Calculated properties

Calculations on HfO2:(Si,Ti) in the polar Pca2₁ phase, on 6.25% and 6.25% of cation sites respectively (stress-free, one quasi-random Hf28Si2Ti2O64 cell) with PBEsol (remark: the polar phase is strongly distorted) yield a mean static permittivity (at fixed strain) of 27.1, a static permittivity along the long axis a (at fixed strain) of 20.3, a static permittivity along b (at fixed strain) of 30.2 and a static permittivity along the polar axis c (at fixed strain) of 30.8. Calculations on layered hexagonal (held flat) AlN with Mg on 25% of the cation sites and Hf on 25% of the cation sites, with the dopants filling adjacent basal planes in turn (stress-free, Al24Mg12Hf12N48 cell) with HSE06 on r²SCAN+rVV10 geometries (remark: not checked against measurements) yield an energy relative to the wurtzite phase of 7.9 meV per formula unit. Calculations on the dissociation of adsorbed RuCl2(CO)3 into adsorbed RuCl(CO)3 and Cl on Zn-precovered Ru(0001) (15.7 Zn atoms per nm²) (1.02 nm² cell) with harmonic transition-state theory on optB88-vdW//rev-vdW-DF2 (remark: the same calculation in rev-vdW-DF2 missed its lab check on clean surfaces' barriers; may be too fast, as any rise to the separated fragments isn't counted) yield a log10 of the reaction probability per collision from the gas (300 °C) of 0.0. With r²SCAN, we obtain for polar orthorhombic (Pca21) HfO2 with Al on 3.12% of the cation sites and V on 3.12% of the cation sites (stress-free, one quasi-random Hf30AlVO64 cell, uniform polarization reversal with the polar and spacer layers swapping roles) (remark: the same calculation in r2SCAN+rVV10 missed its lab check; real films switch at far lower fields) an intrinsic coercive field from the path's steepest slope (forward) of 12.2 MV/cm and an intrinsic coercive field from the path's steepest slope (backward) of 13.4 MV/cm. Calculations on the band of the Si-O stretch of O bonded to Mo and Si (mixed with the antisymmetric Mo-O stretch of O bonded to Mo and Si; the lower in wavenumber of 2 such; one mode per cell) at the reacting site after the step O-H* + O-MoO2Cl* → (O)2MoO2* + HCl (earlier: MoO2Cl2 binds at O-H and loses Cl as HCl) on Si(100)-(2×1):H,OH (one of each per dimer, OH at the same end of every dimer in a row) (1.2 nm² cell) with PBEsol (remark: not checked against measurements; the product may have lower forms) yield an infrared intensity (per cell, field normal to the surface) of 0.0 km/mol. Calculations on the gas-phase dissociative electron attachment e⁻ + AsMe2(SiMe3) → AsMe2⁻ + SiMe3 with CCSD(T)//ωB97X-D3(BJ) (remark: not checked against measurements) yield a thermochemical threshold energy at 0 K of 2.14 eV. Calculations on a substitutional N impurity at the Te site (N_Te) in ZnTe (charge -1, no free-carrier scattering, 1e20 defects/cm³) with HSE06 (partly with r²SCAN force constants) + T-matrix and Boltzmann transport (remark: the same calculation in r2SCAN missed its lab check on dopants that give free carriers; the defect's scattering is probably a little low) yield a lattice thermal conductivity at 300 K (with only the defect's force-constant change) of 13.1 W/(m K). Calculations on the band of the bend of OH bonded to Si (mixed with the Si-O stretch of OH bonded to Si; motion of the slab's own bonds; the 2nd highest in wavenumber of 3 such; one mode per cell) at the reacting site before the step O-H* + (O)2Hf(C5H5)(NMe2)* → (O)3Hf(C5H5)* + HNMe2 (earlier: HfCp(NMe2)3 binds at O-H and loses NMe2 as HNMe2, then the grafted group loses NMe2 as HNMe2 to another O-H) on amorphous SiO2 with 4.1 OH per nm² (1.5 nm² cell) with rev-vdW-DF2 (remark: such values missed their lab check in r2SCAN+rVV10; one small patch, and a learned potential made the glass) yield a harmonic wavenumber of 1044 cm-1. With LAK on r²SCAN geometries, we obtain for a Ga atom (neighbours O at 1.88, 1.89 and 1.90 Å; nearest metal Ga at 3.03 Å; 2.27 Å from the defect) with the most spin in its sphere at an O vacancy holding one H (charge 0; as H on metal; the missing O was bonded to 3 Ga; nearest metals Ga at 1.9 Å, Ga at 2.1 Å, Ga at 2.3 Å, Ga at 3.1 Å and Ga at 3.1 Å) in amorphous form of Ga2O3 (remark: not checked against measurements; a learned potential made the glass; the isotropic part lacks core polarization; this form is never the stable one in HSE06) an isotropic ⁶⁹Ga hyperfine coupling of 3916 MHz, a principal ⁶⁹Ga hyperfine value (smallest in size) of 3846 MHz, a principal ⁶⁹Ga hyperfine value (middle in size) of 3849 MHz and a principal ⁶⁹Ga hyperfine value (largest in size) of 4052 MHz. Calculations on an In atom (bonded to 6 O at 2.07 to 2.36 Å) in amorphous InGaO_x (In/Ga = 1/5) (defect-free, quenched sample 3) with r²SCAN with semicore states (remark: such values missed their lab check, which had only other elements; a learned potential made the glass; the sign means little, as η is near 1) yield a quadrupole coupling C_Q of ¹¹⁵In of -198 MHz. With DD-PBE0 on HSE06 geometries, we obtain for a substitutional Si impurity at the B site next to a substitutional Si impurity at the B site (Si_B–Si_B) in BN (F-43m) (charge +1, spin 1/2, about C2v symmetry, nucleus: N with 3 B at 1.55 to 1.57 Å and 1 Si at 1.70 Å, 1.7 Å from the atom with the most spin, mean of 4 alike) an isotropic ¹⁴N hyperfine coupling a of 17.1 MHz, an axial ¹⁴N hyperfine coupling b (A∥ = a + 2b) of 1.76 MHz, a quadrupole coupling eQVzz/h of ¹⁴N of -0.68 MHz and a net spin on the atom (in its Voronoi cell) of 0.039 electrons. With r²SCAN, we obtain for an ordinary near-interfacial Si-Si bond in atomistic model 2 of SiO2 on a Si(001) substrate (1.9 Å into the Si from interface 1, total charge 0, reaction: Si-Si + HCl → Si-Cl + H-Si) (remark: one path at one site in one model; only H's modes are counted; not checked against measurements) a zero-point correction to the forward barrier (with hydrogen) of -0.078 eV, a zero-point correction to the forward barrier (with deuterium) of -0.055 eV, a zero-point correction to the reverse barrier (with hydrogen) of -0.086 eV, a zero-point correction to the reverse barrier (with deuterium) of -0.061 eV, a zero-point correction to the reaction energy (with hydrogen) of 0.008 eV and a zero-point correction to the reaction energy (with deuterium) of 0.006 eV.